DFT results

| formula | case | functional | remark | result |
|---|---|---|---|---|
| EtOH adsorbed on amorphous SiO2 with 2.1 OSiMe3 and 2.1 OH per nm² | coverage 0.69 per nm², intact | RPBE-D3//r2SCAN+rVV10 | not checked against measurements; distant slab atoms move, so it may depend on the cell's size; one small patch, and a learned potential made the glass; the surface is metastable, as it has a lower form | adsorption energy, defined as E(adsorbate/surface) − E(surface) − E(free adsorbate) -0.70 eV |
| HfCp2Cl2 adsorbed on hydroxylated monoclinic HfO2(-111), with 2.3 terminal OH and 2.3 bridging OH per nm² | intact molecule, surface coverage 0.76 nm^-2 | r2SCAN+rVV10 | not checked against measurements | adsorption energy, defined as E(adsorbate/surface) − E(surface) − E(free adsorbate) -1.62 eV |
| surface-bound CH3I on aluminum-terminated RuAl(100) | - | r2SCAN+rVV10//rev-vdW-DF2 | the same calculation in rev-vdW-DF2 missed its lab check | energy of adsorption (negative = exothermic) -0.50 eV; ΔEf (vs. CH4(g), HI(g), H2(g)) 0.23 eV |
| Ti(NMe2)4 adsorbed on β-Si3N4(0001) with 6.0 NH2 and 6.0 NH per nm² | intact molecule, surface coverage 0.67 nm^-2 | rev-vdW-DF2//r2SCAN+rVV10 | not checked against measurements | adsorption energy, defined as E(adsorbate/surface) − E(surface) − E(free adsorbate) -0.71 eV |
| GaEt3 adsorbed on Si(100)-(2×1), with one H on each dimer atom | coverage 0.85 per nm², intact | rev-vdW-DF2//r2SCAN+rVV10 | not checked against measurements | adsorption energy, defined as E(adsorbate/surface) − E(surface) − E(free adsorbate) -0.61 eV |
| AlMeCl2 adsorbed on bare α-Al2O3(0001) | intact molecule, surface coverage 0.73 nm^-2 | HSE06-D3//r2SCAN+rVV10 | not checked against measurements; counts from the monomer, though the vapour can be largely dimers | adsorption energy, defined as E(adsorbate/surface) − E(surface) − E(free adsorbate) -5.17 eV |
| methyl alcohol adsorbed on an uncovered iridium (111) surface | intact molecule, surface coverage 0.98 nm^-2 | r2SCAN+rVV10 | this method missed its lab check | adsorption energy, defined as E(adsorbate/surface) − E(surface) − E(free adsorbate) -0.85 eV |
| atomic Cl adsorbed on Ru(0001) precovered with 11.8 O per nm² | 1.02 nm² cell | RPBE//rev-vdW-DF2 | the same calculation in rev-vdW-DF2 missed its lab check on clean surfaces | energy of adsorption (negative = exothermic) -2.29 eV; weakening of adsorption relative to the clean surface (positive if weaker) 1.10 eV |
| Mo(C6H6)2 adsorbed on Mo(110) with a precoverage of 1.7 C6H6 nm⁻² | A = 1.75 nm² | RPBE//rev-vdW-DF2 | the same calculation in rev-vdW-DF2 missed its lab check on clean surfaces | energy of adsorption (negative = exothermic) 0.80 eV; weakening of adsorption relative to the clean surface (positive if weaker) 0.97 eV |
| EtSH adsorbed on bare MgO(100) | coverage 0.71 per nm², intact | RPBE-D3//r2SCAN+rVV10 | not checked against measurements | adsorption energy, defined as E(adsorbate/surface) − E(surface) − E(free adsorbate) -0.64 eV |
| CO2 adsorbed on Al-terminated γ-TiAl(110) | - | RPBE//rev-vdW-DF2 | the same calculation in rev-vdW-DF2 missed its lab check | energy of adsorption (negative = exothermic) -0.21 eV; ΔEf (vs. H2O(g), CH4(g), H2(g)) 1.81 eV |
| NH2 adsorbed on Ge(100)-(2×1) with one OH and one H per dimer, all OH on the same side of the row | intact molecule, surface coverage 0.78 nm^-2 | r2SCAN+rVV10 | not checked against measurements; at best metastable, as a reacted form is lower in r2SCAN+rVV10; a bond of the surface opens | adsorption energy, defined as E(adsorbate/surface) − E(surface) − E(free adsorbate) -1.60 eV |